First-principles data

According to RPBE//rev-vdW-DF2, Mo(C6H6)(CO)3 adsorbed on Mo(110) precovered with 11.4 H per nm² (1.75 nm² cell) (remark: the same calculation in rev-vdW-DF2 missed its lab check on clean surfaces; it may split as it lands) has an adsorption energy penalty vs. the clean surface (positive = weaker binding) of 0.91 eV.

At the DFT (r2SCAN) level, an interstitial oxygen atom in MoSi<sub>2</sub> (space group I4/mmm) (lowest-energy site, O coordinated by 2 Si and 2 Mo) shows an energy quantum of the softest of the three localised oxygen vibrations with the host held fixed of 59 meV, a second-lowest of the three local vibrational mode energies of O (host atoms fixed) of 62 meV and a highest O vibrational frequency ħω in the rigid-lattice approximation of 82 meV.

At the DFT (r2SCAN) level, a Ga atom (with a share of the trapped electrons; neighbours O at 1.92, 1.92, 1.93 and 2.33 Å; nearest metal Ga at 2.41 Å; 1.76 Å from the defect) at an O vacancy (charge 0; the missing O was bonded to 3 Ga and 1 Zn; nearest metals Ga at 1.4 Å, Ga at 1.8 Å, Zn at 2.6 Å, Ga at 2.8 Å and Ga at 3.5 Å) in amorphous Ga-Zn oxide (Ga:Zn = 5:1) (remark: not checked against measurements; a learned potential made the glass; includes a lasting rearrangement of the glass; with the core hole its sign may differ) shows a ΔE<sub>B</sub>(Ga 1s, initial state) with respect to the pristine-film Ga average of -0.22 eV and a ΔE<sub>B</sub>(Ga 1s, initial state) with respect to the same site in the defect-free cell of -0.31 eV.

According to r2SCAN+rVV10, an unsupported 6-cation-layer Hf<sub>0.5</sub>Zr<sub>0.5</sub>O<sub>2</sub> (111) slab cleaved from the monoclinic P21/c phase (Hf and Zr in alternate planes, bare, doped with 2 La for Hf and 1 O vacancy per 49 Å² cell, dopants in the middle layers) (remark: not checked against measurements; the k-mesh can miss a band edge) has an ionization energy (IE) on the side with the higher vacuum energy of 7.16 eV, an ionisation energy on the lower-vacuum-level side of 6.62 eV, an electron affinity E<sub>ea</sub> of the termination with the higher vacuum energy of 3.46 eV, an E<sub>EA</sub> on the low-vacuum-level side of the slab of 2.92 eV and a calculated VBM–CBM gap (counting any surface states) of 3.70 eV.